Calculated properties

rock-salt YP [Fm-3m], neutral Y interstitial, 32-atom cell / r2SCAN / density of states N(E) averaged over approximately EF ± 0.4 eV: 0.217 states/eV per atom
RuCoGaGe [F-43m], Sn atom occupying a Ga lattice site, 1 in 8 / r2SCAN+rVV10 / density of states N(E) averaged over approximately EF ± 0.4 eV: 0.529 states/eV per atom
Hf8Ni4As3P [Cm] / OFR2 / density of states N(E) averaged over approximately EF ± 0.4 eV: 0.629 states/eV per atom
TaMo2ReSe8 [Pmm2] / rVV10 (remark: doubtful: the cells may be in different spin or electronic states, so their differences needn't come from the stated change) / density of states N(E) averaged over approximately EF ± 0.4 eV: 0.471 states/eV per atom / isotropic shear modulus μ (Hill approximation): 29.30 GPa / Young's modulus E in the Hill approximation: 73.20 GPa
C15 ZrCr2 [Fd-3m], Mo substituting for Zr, 1 in 8 / r2SCAN+rVV10 (remark: doubtful: the average over energy may be far from the value at the Fermi level itself, and can even change the other way) / density of states N(E) averaged over approximately EF ± 0.4 eV: 0.705 states/eV per atom
FeNb2S6, two-dimensional structure / r2SCAN+rVV10 / density of states N(E) averaged over approximately EF ± 0.4 eV: 0.195 states/eV per atom / spin polarisation in the vicinity of the Fermi level: -18.44 % / largest single-site spin moment (m_max): 2.518 μ_B
LaCo [P63/mmc], neutral vacant La site, 32-atom cell / r2SCAN / density of states N(E) averaged over approximately EF ± 0.4 eV: 0.588 states/eV per atom / spin polarisation in the vicinity of the Fermi level: -9.36 % / largest single-site spin moment (m_max): 1.210 μ_B
Y6As5S [C2/m], La atom occupying an Y lattice site (site 2 of 2), 1 in 18 / r2SCAN / density of states N(E) averaged over approximately EF ± 0.4 eV: 0.168 states/eV per atom
Sr2Ni2Sb2N [P-1] / r2SCAN / density of states N(E) averaged over approximately EF ± 0.4 eV: 0.547 states/eV per atom
NbCoTe2 [Cmce] / LDA / density of states N(E) averaged over approximately EF ± 0.4 eV: 0.867 states/eV per atom
Sc3AsSeS [Imm2] / r2SCAN / density of states N(E) averaged over approximately EF ± 0.4 eV: 0.456 states/eV per atom / isotropic shear modulus μ (Hill approximation): 58.21 GPa / Young's modulus E in the Hill approximation: 144.5 GPa / energy of mixing ΔE_mix (reference states: Sc3AsSe2 and Sc3AsS2, both in space group Immm): 4.550 meV per atom / ν_VRH: 0.241 / polycrystalline P-wave velocity: 6.127 km s⁻¹
Zr2MoSi2 [P4/mbm], neutral vacant Zr site, 30-atom cell / MS-PBEl / density of states N(E) averaged over approximately EF ± 0.4 eV: 0.474 states/eV per atom